Simulation summary

Formula, Space group, Functional, Result
C15H12N6O3Zn, P-1, r²SCAN+rVV10, number of 2p electrons per nitrogen atom in filled states 3.6; occupied N 2p band centre relative to the VBM -4.56 eV; number of 1s electrons per hydrogen atom in filled states 0.5; occupied H 1s band centre relative to the VBM -5.52 eV
NpMg3O6, #148, r²SCAN, d_NN(Mg–O) 2.02 Å; d_NN(Np–O) 2.05 Å